Simulation summary

At the DFT (PBEsol) level, the band of the bend of CH bonded to two C and Ru (the 3rd highest in wavenumber of 3 such; 5 modes per cell) at the reacting site before the step O-Ru(EtCp)* + N2H4 → O-Ru(NHNH2)* + EtCpH (earlier: Ru(EtCp)(dmpd) binds at O-H and loses dmpd as Hdmpd; dmpd = 2,4-dimethylpentadienyl) on OH-terminated α-cristobalite SiO2(101) with 4.9 single Si-OH groups per nm² (slab model with a cell area of 1.6 nm²) (remark: such values missed their lab check in r2SCAN+rVV10; another conformer than in r2SCAN+rVV10) shows an intensity-weighted average harmonic wavenumber of 827 cm-1.